strontium copper gallium selenide (SrCu2GaSe4) in I-42m, No. 121 / r2SCAN meta-GGA / real relative permittivity (n² − k²) at 633 nm 7.2 / imaginary part of the dielectric function at 633 nm 2.9